crystal; symmetry; case; theory; result
Au5Cu6Zn; Immm; -; DFT-r2SCAN; "a 3.948 angstrom; b 7.304 angstrom; cell parameter along the c axis 11.86 angstrom; crystal density 13.90 g/cc; mean NN distance 2.657 angstrom; minimum interatomic distance 2.623 angstrom"
MgRh2Al; P4/mmm; -; DFT-r2SCAN; "a 3.012 angstrom; cell parameter along the c axis 6.131 angstrom"
L12 FePd3; -; Zr-on-Fe substitution, 1 in 8; DFT-PBEsol; "a 3.848 angstrom; average of the 12 shortest interatomic distances from the doping site 2.761 angstrom; lattice volume change on a per-atom basis 1.719 %"
Ca8As5S; I-4; Al-on-As substitution (site 2 of 2), 1 in 10; DFT-r2SCAN; "a 8.912 angstrom; cell parameter along the c axis 9.062 angstrom; lattice volume change on a per-atom basis 2.802 %"
InGaZnO4; R3m; Nb substituting for In, 1 in 4; DFT-r2SCAN; "a 3.320 angstrom; cell parameter along the c axis 25.74 angstrom; average of the 6 shortest interatomic distances from the doping site 2.116 angstrom; lattice volume change on a per-atom basis 0.486 %"
YSi3; I4/mmm; Ti-on-Y substitution (site 2 of 2), 12.5% Ti; DFT-r2SCAN; "a 7.178 angstrom; cell parameter along the c axis 10.71 angstrom; average of the 12 shortest interatomic distances from the doping site 2.974 angstrom; lattice volume change on a per-atom basis -2.438 %"
NaLiZnO2; P3m1; -; DFT-r2SCAN; "a 3.271 angstrom; cell parameter along the c axis 5.774 angstrom"
RuPt4Pd3; I4/mmm; -; DFT-r2SCAN; "a 3.885 angstrom; cell parameter along the c axis 15.77 angstrom; crystal density 16.74 g/cc; mean NN distance 2.737 angstrom; minimum interatomic distance 2.733 angstrom"
V4GeSiN2; P-6m2; Al substituting for Ge, 1 in 4; DFT-r2SCAN; "a 2.931 angstrom; cell parameter along the c axis 12.15 angstrom; average of the 12 shortest interatomic distances from the doping site 2.801 angstrom; lattice volume change on a per-atom basis -0.039 %"
Ba2LuBiO6; C2/m; Si-on-Bi substitution, 1 in 4; DFT-r2SCAN; "a 10.32 angstrom; b 5.955 angstrom; cell parameter along the c axis 5.978 angstrom; average of the 6 shortest interatomic distances from the doping site 1.856 angstrom; lattice volume change on a per-atom basis -3.389 %"
CoNiCu2; P-6m2; -; DFT-r2SCAN; "a 2.475 angstrom; cell parameter along the c axis 8.349 angstrom; crystal density 9.178 g/cc; mean NN distance 2.475 angstrom; minimum interatomic distance 2.475 angstrom"
Ta2BSe2; -; Te-on-Se substitution in a sheet, 1 in 14; DFT-r2SCAN; "a 3.389 angstrom; thickness between the outermost atoms 6.163 angstrom; average of the 3 shortest interatomic distances from the doping site 2.808 angstrom; per-atom area change ΔA/A_0 0.384 %"